DFT results

r2SCAN run on cubic AlPt3 (1 0 0) surface, half a layer of Pt termination above PtAl finished: surface formation energy = 2.1 J/m²
r2SCAN+rVV10 run on Ba2GeSe4 (P21/m), (001) surface, ending in Ba over Se finished: surface formation energy = 0.5 J/m²
r2SCAN run on NaNdO2 (I41/amd), (101) surface, ending in Na over O finished: surface formation energy = 0.8 J/m²
r2SCAN run on SnMg7 (1 0 1) surface (I4/mmm), half a layer of Sn termination above Mg finished: surface formation energy = 0.8 J/m²
r2SCAN run on berthierite (FeSb2S4), (1 0 3) surface plane, S termination above Fe2SbS finished: surface formation energy = 0.3 J/m²
r2SCAN run on CaAs2O6 (10-10) surface (P-31m), half a layer of CaO2 termination above As finished: surface formation energy = 1.2 J/m²
r2SCAN+rVV10 run on 1T-SiTe2 (P-3m1), (0001) surface, ending in Te over Si finished: surface formation energy = 0.2 J/m²
r2SCAN run on Zn2Te3O8 (C2/c), (111) surface, ending in Te over ZnO3 finished: surface formation energy = 0.4 J/m²